DFT results

Q: What does r2SCAN give for a Zn-for-In substitution (ZnIn) in InN?
A: The number of unpaired electrons in the 0 charge state is 1, the number of unpaired electrons in the -1 charge state is 0.0 and the local magnetic moment on the Zn atom in charge state 0, within its PAW sphere is 0.03 μ_B.

Task: estimate the rev-vdW-DF2 result for Al(N(CH3)2)3 adsorbed on Al/Ir-terminated IrAl(110).
Answer: shortest interfacial Al–Ir bond, adsorbate Al to surface Ir 2.47 Å, shortest bond from adsorbate Al to surface Al 2.95 Å, shortest interfacial N–Al bond, adsorbate N to surface Al 2.04 Å, length of the longest Al-N bond within the adsorbed species 2.01 Å and length of the longest C-N bond within the adsorbed species 1.49 Å

Task: estimate the transition-state theory on rev-vdW-DF2//r²SCAN+rVV10 result for HfCl4 adsorbed on a full inhibitor layer of trimethoxy(propyl)silane (bound by Si(nPr)(OMe)3 → SiC5H13O2* + CH3O*; 1.7 per nm²) on bare TiN(100) slab (1.78 nm² cell) (remark: not checked against measurements; its electronic state is in doubt; with estimated vibrations).
Answer: base-10 logarithm of the rate constant for desorption of the intact molecule in s⁻¹ at 150 °C 12.2

Task: estimate the rev-vdW-DF2 result for In adatom on a freestanding InSe monolayer (remark: depends on the cell's size; not checked against measurements).
Answer: neutral defect formation energy relative to bulk In 0.70 eV, formation energy of the neutral defect under In-rich conditions 0.70 eV and formation energy of the neutral defect under Se-rich conditions 1.58 eV